DFT results

Q: What does DFT (PBEsol) give for CoNiGe2Si2 [R3m, No. 160] (under biaxial strain of +1% in the (0001) plane)?
A: The mean atomic volume is 13.9 Å3/atom.

Q: What does HSE06 hybrid DFT give for Al2LaSi2 [P4/mmm, No. 123] (remark: doubtful: it includes the strain energy of another functional's geometry)?
A: The formation enthalpy is -0.44 eV per atom.

Q: What does HISS give for strontium arsenide (Sr3As2) [Fdd2, No. 43]?
A: The computed direct band gap is 1.820 eV.

Task: estimate the N12 result for RhAgCu5Al [Pmm2, No. 25] (remark: doubtful: it includes the strain energy of another functional's geometry).
Answer: formation enthalpy -0.02 eV per atom

Task: estimate the HSE06 hybrid DFT result for SrSnP2O8 [C2/m, No. 12].
Answer: a-axis lattice constant 8.159 Å, length of lattice vector b 5.250 Å, unit-cell parameter c 7.565 Å, crystal density 4.066 g cm⁻³, mean distance to the closest neighbouring atom 1.651 Å and β angle of the conventional unit cell 92.74 deg
Measurements on SrSnP2O8 (C2/c) find a density of 4.146 g/cm³ (single crystal, 298 K, X-ray density, single-crystal X-ray diffraction).

Task: estimate the PBEsol+D3(BJ)-ATM result for 1T-niobium ditelluride (uniaxial strain ∥ [11-20]: -2.4%).
Answer: near-Fermi-level density of states (DOS, window half-width ≈ 0.2 eV) 0.643 states/eV per atom, average vF 4.815 10⁵ m/s, strain energy per atom 4.678 meV/atom and stress along the uniaxial loading direction (positive for tension) -2.682 GPa

Q: What does HSE06 hybrid DFT give for Ce2N2Cl5 [Cmmm, No. 65] (at a pressure of 1 GPa)?
A: The computed E_gap is 0.00 eV.

Q: What does vdW-DF-C09 give for BaOsN3 [Pmc21, No. 26] (in the BaFeN3 lattice)?
A: The computed E_gap is 0.00 eV.

Q: What does PET-OMat-S (machine-learned potential) give for Zn3SnSe4 [I-42m, No. 121]?
A: The mean atomic volume is 27.0 Å3/atom.

Task: estimate the PET-OMAD-S (machine-learned potential) result for Ta8Ru [I4/mmm, No. 139] (under biaxial strain of -1.5% in the (100) plane).
Answer: strain energy per atom 5.910 meV/atom and half-trace of the in-plane stress tensor (compression negative) -3.826 GPa

Q: What does r²SCAN+D3(BJ)-ATM give for Sc2SbTe [Pmmn, No. 59] (in the Sc2SbSe lattice)?
A: The near-Fermi-level density of states (DOS, window half-width ≈ 0.2 eV) is 0.415 states/eV per atom.

Task: estimate the DFT (PBEsol) result for FeCo9Pt2 [P3m1, No. 156] (under biaxial strain of +1% in the (11-20) plane).
Answer: magnetic moment 1.52 μ_B/atom